Task: estimate the r2SCAN result for an In atom (bonded to 6 O; 3.10 Å from the defect) at interstitial H (charge -1; as a hydroxyl; nearest metals In at 2.5 Å, Ga at 2.6 Å, In at 2.8 Å, In at 2.8 Å and Zn at 2.9 Å) in a-InGaZnO₄ (low density, 5.53 g/cc) (remark: not checked against measurements; a learned potential made the glass; it may ionize in a larger cell; metals trap two of the electrons, and in HSE06 such forms are almost never as stable as charge +1; without the cell's charged background, about 0.2 eV higher per unit of positive charge; with the core hole its sign may differ).
Answer: In 1s BE shift (initial state only) vs. mean In BE of the defect-free film -0.13 eV and In 1s binding energy shift in the initial-state approximation, relative to the same atom without the defect 0.06 eV

Task: estimate the r2SCAN result for an In atom (bonded to 6 O; 3.20 Å from the defect) at an O vacancy holding one H (charge +1; as H on metal; the missing O was bonded to 2 In, 1 Ga and 1 Zn; nearest metals Ga at 2.0 Å, In at 2.3 Å, In at 2.5 Å, Zn at 2.5 Å and In at 3.4 Å) in amorphous oxide with a metal composition of In:Ga:Zn = 5:1:3 (remark: not checked against measurements; a learned potential made the glass; without the cell's charged background, about 0.2 eV higher per unit of positive charge; with the core hole its sign may differ).
Answer: In 1s BE shift (initial state only) vs. mean In BE of the defect-free film 0.07 eV and In 1s binding energy shift in the initial-state approximation, relative to the same atom without the defect 0.21 eV